DFT results

- fluorinated (110) surface of rutile SnO2 bearing 9.3 F atoms per nm², reaction Sn* + 4 F* + HNMe2(g) → Sn vacancy + SnF3(NMe2)(g) + HF(g) at a top Sn atom (originally bonded to 5 O and 1 F), in-plane supercell area: 1.29 nm2: rev-vdW-DF2//r²SCAN+rVV10 (remark: r2SCAN+rVV10 missed its lab check on which materials etch; sensitive to the slab's thickness) ΔE_rxn per atom removed (overall reaction) 4.94 eV
- sixfold-coordinated site on GaF3(01-12), reaction Ga* + 3 F* + 3 Zn(C2H5)2(g) → Ga vacancy + Ga(C2H5)3(g) + 3 ZnF(C2H5)(g) at a top Ga atom (originally bonded to 6 F), in-plane supercell area: 2.01 nm2: r²SCAN+rVV10 (remark: this method missed its lab check on which materials etch) ΔE_rxn per atom removed (overall reaction) 3.91 eV
- fluorinated (-111) facet of m-ZrO2 carrying 18.0 F per square nanometre, reaction Zr* + 4 F* + 2 C2H6(g) → Zr vacancy + ZrF2(C2H5)2(g) + 2 HF(g) at a top Zr atom (originally bonded to 6 F; already out on the surface, 6.4 Å from its lattice site), reconstructed surface, 1.33 nm² cell: HSE06-D3(BJ)//r²SCAN+rVV10 (remark: r2SCAN+rVV10 missed its lab check on which materials etch; the surface has many rebuilt forms, and lower ones may exist; the surface is metastable, as it has a lower form) ΔE_rxn per atom removed (overall reaction) 7.25 eV